DFT results

Compound & Case & Functional & Remark & IR band intensity per simulation cell (electric field along the surface normal) [km/mol] \\
\hline
(101) surface of α-cristobalite SiO$_{2}$ with 4.9 Q³ silanols/nm² & band of the bend of OH bonded to Si (the 3rd highest in wavenumber of 6 such; one mode per cell) at the reacting site before the step Si-O-H* + HfCl4 → Si-O-HfCl3* + HCl (earlier: SiCl4 binds at O-H and loses Cl as HCl, then H2O replaces the grafted group's Cl with OH, releasing HCl (three times)), 1.6 nm² per periodic cell & DFT (PBEsol) & not checked against measurements & 9.3 \\